Calculated properties

a free-standing (100) film of 6 cation layers cut from monoclinic (P21/c) Hf0.5Zr0.5O2, Hf and Zr in alternate planes, 1×2 cell, bare
functional: HSE06 on r2SCAN+rVV10 geometries
remark: this method missed its lab check; the k-mesh can miss a band edge
IE from the bulk valence band edge (two-face mean): 8.57 eV

BH2* on Rh(111)
functional: r2SCAN+rVV10//rev-vdW-DF2
remark: the same calculation in rev-vdW-DF2 missed its lab check; the slab's lower magnetic state isn't used
formation energy referenced to gas-phase BH3 and H2: -2.53 eV

am-InGaZnO4, O atom (bonded to 2 Ga and 1 Zn; to 2 Ga and 2 Zn without the defect; 3.68 Å from the defect) at an O vacancy (charge 0; the missing O was bonded to 2 In, 1 Ga and 1 Zn; nearest metals In at 2.1 Å, Zn at 2.2 Å, In at 2.3 Å, Ga at 2.4 Å and Zn at 3.3 Å)
functional: r2SCAN meta-GGA
remark: not checked against measurements; a learned potential made the glass; with the core hole its sign may differ
initial-state ΔBE(O 1s) vs. the O mean in the defect-free film: -0.30 eV
initial-state chemical shift of the O 1s XPS binding energy from the same atom's defect-free value: -0.24 eV

bare, unpassivated (10-10) AlN, N atom (bonded to H and 2 C, and to Al of the surface; donating an H bond to N) of intact adsorbed HNMe2, adsorption density 1.08 nm⁻²
functional: PBEsol ΔSCF on r2SCAN+rVV10 geometries
remark: not checked against measurements
core-level N 1s binding-energy shift (relative to N bonded to H and 2 C in gaseous HNMe2): 0.39 eV

perovskite BaTiO3, (001) film at 0% biaxial strain, space group R3m, pseudocubic axes a ≤ b
functional: GGA-PBEsol
remark: the same calculation in PBEsol on the r2SCAN+rVV10 structure missed its lab check
ε_∞,aa: 6.00
bb component of the electronic dielectric tensor: 6.00
ε^∞_cc: 6.01

interstitial B at the coincidence interface of Al-terminated θ-CuAl2(001) with two sheets of graphene, one solute atom per 1.08 nm², matched at 3:20 surface cells, rotated by 15°, graphene strained by 3.5% and -0.4%
functional: rev-vdW-DF2
remark: not checked against measurements; an idealized interface, with no sites tried inside the graphene
segregation energy at the most stable site, relative to an interstitial site in bulk CuAl2 (negative = favourable): 0.08 eV

SiC (F-43m), slip by 1/2[1-10] on (111), in the shuffle set
functional: HSE06 on r2SCAN geometries
remark: not checked against measurements
unstable stacking fault energy γ_usf with in-plane relaxation also allowed: 3830 mJ/m²

gas-phase reaction TaHCl4 → TaHCl3 + Cl
functional: a collision-limit estimate on ωB97M-V//PBE0-D3(BJ)
remark: not checked against measurements
maximum possible log10 k∞ at 200 °C, k∞ in s⁻¹: -23.9
maximum possible log10 k∞ at 300 °C, k∞ in s⁻¹: -16.7
maximum possible log10 k∞ at 400 °C, k∞ in s⁻¹: -11.6

gas-phase reaction ZnHBr → Zn + HBr
functional: transition-state theory on CCSD(T)//PBE0-D3(BJ)
remark: not checked against measurements
log10(k∞/s⁻¹) at 200 °C: -15.9
log10(k∞/s⁻¹) at 300 °C: -10.6
log10(k∞/s⁻¹) at 400 °C: -6.9

gaseous SCl2⁻, doublet, anion of: sulfur dichloride
functional: ωB97X-D3(BJ)
min. S-Cl distance (centre to ligand): 2.261 Å
longest S–Cl distance from the central atom to a ligand: 2.273 Å
θ(Cl–S–Cl): 151 °

surface reaction SiClF3_ads → SiClF2_ads + F_ads on C54-type TiSi2(131) terminated by both Si and Ti atoms (axis convention a < b < c)
functional: rev-vdW-DF2
remark: not checked against measurements
Δ_rE for separately adsorbed species: -1.82 eV

GaAs, Va_Ga-Sn_Ga complex, in the lowest-lying minimum on its diffusion path
functional: GGA-PBEsol
remark: a rival form or path lies close; the same calculation in r2SCAN missed its lab check
minimum eigenvalue of the elastic dipole tensor P(q = -2), electron chemical potential at the VBM (positive for a defect that expands the host): -5.2 eV
intermediate principal component of the defect elastic dipole in charge state -2, Fermi energy at the valence-band maximum, positive for a defect that expands the host: -4.3 eV
maximum eigenvalue of the elastic dipole tensor P_ij for q = -2 and E_F = E_VBM (positive = expansive): -3.9 eV

C2H4* on Pt(111)
functional: optB88-vdW//rev-vdW-DF2
remark: the same calculation in rev-vdW-DF2 missed its lab check
E_ads (negative if bound): -1.46 eV
formation energy referenced to gas-phase CH4 and H2: 0.86 eV

O vacancy near the amorphous HfO2/amorphous Al2O3 interface, a-HfO2 side, 0.5 Å from interface 2, local coordination 1 Al + 3 Hf
functional: HSE06 hybrid DFT
remark: one site in one model; not converged with the cell's size; a lower structure may be missing; this method missed its lab check
Hubbard U of the defect level, U_eff, with q = +1 as the middle charge state: -0.98 eV

MoOCl3 on Si-terminated h-MoSi2(10-11)
functional: RPBE//rev-vdW-DF2
remark: the same calculation in rev-vdW-DF2 missed its lab check; some starts fell apart, so it may be short-lived
E_ads (negative if bound): -1.33 eV
formation energy referenced to solid Mo and gas-phase HCl, H2O and H2: -1.98 eV

Σ3 (11-1)/(-1-15)[1-10] asymmetric tilt grain boundary in rock-salt HfN
functional: PBEsol+SOC + Landauer transport
remark: the same calculation in r2SCAN missed its lab check on pure metals' clean boundaries
RA: 1.75 fΩ m²
mean electron reflection probability for incidence from the (11-1) grain: 67.7 %
mean electron reflection probability for incidence from the (-1-15) grain: 64.7 %
ballistic Landauer conductance per unit area: 0.3774 ×10¹⁵ S/m²

wz-Ga0.75Sc0.25N with a cation-site In concentration of 12.5%, cell and ions relaxed to zero stress, single Ga30Sc12In6N48 SQS cell
functional: DFT-LDA
remark: not checked against measurements
static k value perpendicular to the c-axis at fixed strain: 10.92
ε_33^S (static): 13.11

Ge:Te (Fd-3m, 3.12 at.% substitutional, N_Te = 1.4×10²¹ cm⁻³), neutral dopants arranged periodically, fixed undoped r2SCAN cell, without spin-orbit interaction, E_c evaluated at L
functional: TASK on r2SCAN geometries
remark: not checked against measurements
ΔE_VBM (doped minus undoped, host cores aligned): -0.198 eV
band-unfolding weight of the VBM state: 96 %
fraction of the valence band edge state on tellurium: 4.7 %
CBM energy of the doped crystal relative to the pristine CBM, after alignment at the host cores: -0.213 eV
spectral weight retained by the conduction band edge: 96 %
Te character of the CBM: 3.6 %

hydroxylated α-Al2O3(0001) with 15.3 bridging OH/nm², reaction O-H* + AlH3(NEtMe2) → O-AlH2(NEtMe2)* + H2 (first ligand exchange), 1.37 nm² slab cell
functional: r2SCAN+rVV10
new Al-O bond length in the product: 1.73 Å

gaseous CoI(CO)3, name: tricarbonyliodocobalt
functional: PBE0-D3(BJ)//ωB97X-D3(BJ)
remark: a ground state's spin is unsure
electronic energy difference (singlet minus triplet): 0.38 eV

baddeleyite-type HfO2, Ru_Hf center, net magnetization 2 μB (q = +2), 3 μB (q = +1)
functional: DD-r2SCAN
remark: a lower electronic state was found; the host also self-traps holes; such values missed their lab check
vertical optical transition energy for hole ionization at q = +2: 2.18 eV

gas-phase dissociative ionization e⁻ + GaH(NMe2)2 → Ga(NMe2)2⁺ + H + 2 e⁻
functional: ωB97M-V//ωB97X-D3(BJ)
remark: not checked against measurements
thermochemical threshold at 0 K: 9.70 eV

bare ruthenium(0001), reaction Ru(EtCp)(dmpd) → C14H19Ru* + H* (by C-H scission; Ru(EtCp)(dmpd) = (2,4-dimethylpentadienyl)(ethylcyclopentadienyl)ruthenium) at a full inhibitor layer of acetylacetone (enol) (bound by Hacac → C5H7O2* + ½ H2; 2.5 per nm²), less one molecule per cell,, in-plane cell area 1.57 nm², pressure of the gas 10 Pa
functional: transition-state theory on rev-vdW-DF2//r2SCAN+rVV10
remark: not checked against measurements; with estimated vibrations
Arrhenius activation energy for reaction from the adsorbed state (250 °C): 0.43 eV
log k (base 10, k in s⁻¹) for the surface reaction from the adsorbed state at 250 °C: 9.9
log10 of the back-reaction rate constant in s⁻¹ at 250 °C: 5.2
base-10 logarithm of the reactive sticking coefficient, 250 °C: -1.6

zinc-blende AlAs (F-43m), C on As's site, charge -1
functional: r2SCAN meta-GGA
off-center displacement of C: 0.00 Å

gas-phase dissociative electron attachment e⁻ + AlCl(NEtMe) → AlCl⁻ + NEtMe
functional: r2SCAN-D4//ωB97X-D3(BJ)
remark: not checked against measurements
thermochemical threshold at 0 K: 1.68 eV

antipolar orthorhombic (Pbca) HfO2 with Gd on 6.25% of the cation sites, Ce on 3.12% of the cation sites and compensating vacancies on 1.56% of the O sites, stress-free, one quasi-random Hf29Gd2CeO63 cell
functional: HSE06 on r2SCAN+rVV10 geometries
remark: not checked against measurements; 4f levels left out
computed bandgap (counting any defect levels): 3.9 eV

Zn_3 cluster on Si(111):H with each top-layer Si atom bonded to one H, lowest-energy flat-lying configuration
functional: r2SCAN+rVV10
d_min(Zn-Zn) in the cluster: 2.66 Å
shortest distance to a surface H atom: 2.43 Å
Q_Bader of the cluster: 0.10 e
Σm_Hirshfeld over the cluster atoms (spin only): 0.0 μB
adhesion energy relative to the free cluster frozen in its supported geometry (positive = bound): 0.52 eV

P2* dissociation into 2 P* on the Si-terminated PtSi(011) surface (lattice parameters b < a < c)
functional: harmonic transition-state theory on r2SCAN+rVV10//rev-vdW-DF2
remark: the same calculation in rev-vdW-DF2 missed its lab check on barriers
decadic logarithm of the forward rate coefficient in s⁻¹ at 200 °C: 3.7
decadic logarithm of the forward rate coefficient in s⁻¹ at 300 °C: 5.4
decadic logarithm of the forward rate coefficient in s⁻¹ at 400 °C: 6.5
log10 of the reverse reaction rate per site in s⁻¹ at unit coverages and 300 °C: 12.5

gas-phase ion-pair formation e⁻ + SnH3(NMe2) → SnH2(NMe2)⁺ + H⁻ + e⁻
functional: CCSD(T)//ωB97X-D3(BJ)
remark: not checked against measurements
thermochemical threshold at 0 K: 8.87 eV

GaN(0001) with 3/4 ML of F (1 ML = one per top-layer Ga atom), surface N atom (bonded to 4 Ga; 2.6 Å below the surface's top heavy atom; one of 5 alike)
functional: r2SCAN+rVV10
remark: the slab has an unscreened polarization field
shortest N-Ga bond distance: 1.89 Å
largest bonded N–Ga distance: 1.93 Å

homogeneous gas reaction in which WF6 and SiH2Cl2 swap ligands to yield WClF5 and SiH2ClF
functional: PW6B95-D3(BJ)//ωB97X-D3(BJ)
remark: not checked against measurements
enthalpy of reaction at 298 K: -9.5 kJ/mol

an adlayer of atomic C on Al-terminated θ-CuAl2(001), 1.46 nm² cell
functional: r2SCAN+rVV10//rev-vdW-DF2
remark: not checked against measurements; the surface itself rearranges; at best metastable in rev-vdW-DF2
mean formation energy per adsorbate at 12.3 per nm², against CH4(g) and H2(g): 2.35 eV